DFT results

Q: What does transition-state theory on rev-vdW-DF2//r2SCAN+rVV10 (no better than guessing on published processes) give for the initial uptake of tricarbonyl(cycloheptatriene)molybdenum after the inhibitor ethanol (100 Pa; a layer with a one-molecule gap in each cell wherever it stays) on bare Mo(110) versus amorphous SiO2 with 4.1 OH per nm² (precursor at 10 Pa) (remark: this method missed its lab check on sticking probabilities; first steps on ideal surfaces, not a film's selectivity; one patch of a glass that a learned potential made; the limits are for a further step that takes 1 s or no time; the slab has a lower form; this approach missed its lab check on selectivity; uptake on Mo(110) is rough; uptake on SiO2 may be too low)?
A: The lower bound on the orders of magnitude by which uptake is faster on Mo(110) than on SiO2 at 150 °C is -12.1, the lower bound on the orders of magnitude by which uptake is faster on Mo(110) than on SiO2 at 250 °C is -10.3, the lower bound on the orders of magnitude by which uptake is faster on Mo(110) than on SiO2 at 350 °C is -9.0, the log10(uptake rate on Mo(110) / uptake rate on SiO2) at 150 °C, upper limit is -10.3, the log10(uptake rate on Mo(110) / uptake rate on SiO2) at 250 °C, upper limit is -6.4 and the log10(uptake rate on Mo(110) / uptake rate on SiO2) at 350 °C, upper limit is -3.7.